Calculated properties

Formula  Space group  Case  Theory  Result
SiGe  P63/mmc  -  GFN1-xTB (tight binding)  volume per atom 19 Å³/atom
InNbS4  P-6m2  +3% strain along the [11-20] axis, no transverse cell relaxation  PBE+D3(BJ)  average nearest-neighbor distance 2.549 angstrom; shortest bond length from Nb to its first coordination sphere 2.493 angstrom; maximum first-shell Nb–neighbour separation r_max 2.508 angstrom